NbVSb4 (Cm), Ta substituting for Nb, 1 in 6; rev-vdW-DF2 (remark: doubtful: it includes the strain energy of another functional's geometry); energy of substitution: 0.42 eV
CsIrS2 (P63/mmc), Cl substituting for S, 1 in 16; DFT-HSE06; computed largest spacing between adjacent energy levels near the Fermi level: 1.683 eV; computed HOMO-LUMO gap: 0.000 eV
Bi₂SnCd(110) surface (I4̄2d), 7.1 Å thick layer; DFT-r2SCAN; electron affinity χ: 4.39 eV
Bi₂PoSe₂ (R3m), freestanding sheet, 1-layer; rVV10 (remark: doubtful); ionization potential (IP): 6.03 eV